When tetragonal Ba4P2O (I4mm, tetragonal) is calculated with r²SCAN+rVV10, the me* is 0.31 m₀.
When SrAgZnGe2 (I-4m2) is calculated with r2SCAN, the Sr 4d PDOS at EF (states/eV/Sr atom) is 0.19, the Ag 4d PDOS at EF (states/eV/Ag atom) is 0.065, the Zn 3d PDOS at EF (states/eV/Zn atom) is 0.009, the Ge 4s PDOS at EF (states/eV/Ge atom) is 0.026 and the Ge 4p PDOS at EF (states/eV/Ge atom) is 0.32.
When tetragonal AgAu4Zn3 (P4/mmm, tetragonal) is calculated with r2SCAN, the DOS at the Fermi level is 0.25 per eV per atom.
When orthorhombic Cs5NiAs2 (Cmcm, orthorhombic) is calculated with r²SCAN+rVV10, the mean atomic volume is 40.4 Å^3/atom.